trigonal Al2GaInP4 (space group P3m1), P3m1 ordered phase, 20% dissimilar pairs / DFT-PBEsol / total energy with respect to the P3m1 configuration with 40% unlike-atom pairs 1.279 meV/atom
In<sub>2</sub>GaAlN<sub>4</sub> (space group #156), P3m1-type order, 30% pairs of dissimilar atoms / DFT-PBEsol / total energy with respect to the P3m1 configuration with 40% unlike-atom pairs -0.302 meV/atom